Simulation summary

At the PET-OMAD-S (machine-learned potential) level, Sn2Si2Ge3C in R3m (remark: doubtful: the cell and its end members may not have kept one structure) shows an energy of mixing from SnSiGe2 and SnSiC2 in the R3m structure of 102.0 meV/atom.